With harmonic transition-state theory on rev-vdW-DF2, we obtain for Rh(acac)3(ads) + O(ads) → Rh(acac)2(ads) + CH3C(O)2CHC(CH3)O(ads) on Rh(100) (acac: acetylacetonate) (remark: this method missed its lab check on barriers; the path may rise further; only an estimate, as no saddle converged) a log10 of the forward rate constant in s⁻¹ at 200 °C, per site at unit coverages of 3.3, a log10 of the forward rate constant in s⁻¹ at 300 °C, per site at unit coverages of 4.9, a log10 of the forward rate constant in s⁻¹ at 400 °C, per site at unit coverages of 6.1 and a log10 kb (s⁻¹ per site, unit coverages) at 300 °C of -4.2. Calculations on the transfer of one hydrogen atom from SiH3N(CH3)2* to the surface, leaving SiH2N(CH3)2*, on CoSi(100) (Co/Si-terminated, 4.3 preadsorbed PF3/nm²) (lateral cell area: 1.17 nm²) with harmonic transition-state theory on rev-vdW-DF2 (remark: this method missed its lab check on clean surfaces' barriers; an adsorbed state may be short-lived; may be too fast, as any rise to the separated fragments isn't counted) yield a log10(k1/s⁻¹), forward step, T = 200 °C of 10.7, a log10(k1/s⁻¹), forward step, T = 300 °C of 10.9 and a log10(k1/s⁻¹), forward step, T = 400 °C of 11.0. Calculations on the reaction MoOBr* → MoBr* + O* on Si-terminated hexagonal MoSi2(10-11) with harmonic transition-state theory on r2SCAN+rVV10//rev-vdW-DF2 (remark: the same calculation in rev-vdW-DF2 missed its lab check on barriers) yield a log10(k1/s⁻¹), forward step, T = 200 °C of 9.8, a log10(k1/s⁻¹), forward step, T = 300 °C of 10.4, a log10(k1/s⁻¹), forward step, T = 400 °C of 10.8 and a log10 kb (s⁻¹ per site, unit coverages) at 300 °C of 8.6. With harmonic transition-state theory on optB88-vdW//rev-vdW-DF2, we obtain for CH3C(CH)O(a) → CH3CCH(a) + O(a) on CoSi2(110)-Co/Si (remark: the same calculation in rev-vdW-DF2 missed its lab check on barriers) a log10(k1/s⁻¹), forward step, T = 200 °C of 7.7, a log10(k1/s⁻¹), forward step, T = 300 °C of 8.6, a log10(k1/s⁻¹), forward step, T = 400 °C of 9.2 and a log10 kb (s⁻¹ per site, unit coverages) at 300 °C of -1.2.